At the rev-vdW-DF2 level, the band of the rock of CH3 bonded to Si (the highest in wavenumber of 3 such; 3 modes per cell) at the reacting site after the step N-H* + SiMe3(NMe2) → N-SiMe3* + HNMe2 on SiO2(101) (α-cristobalite, 4.9 NH2/nm²) (A_cell = 1.6 nm²) (remark: not checked against measurements; one of several forms of this termination; the product may have lower forms) shows an IIR per cell (E ⊥ surface) of 43 km/mol.
According to DFT (PBEsol), the band of the Si-Si stretch of SiH2 bonded to C and Si (mixed with the motion of the slab's own bonds; one mode per cell) at the reacting site after the step SiH3CH3(g) → SiH2CH3* + H* (at an adatom and the nearest rest atom (bare Si and bare Si)) on clean Si(111)-2×2 with adatoms (1.5 nm² cell) (remark: not checked against measurements; the product may have lower forms; rough, from few k-points) has an IR intensity per cell summed over both in-plane directions of 0.0 km/mol.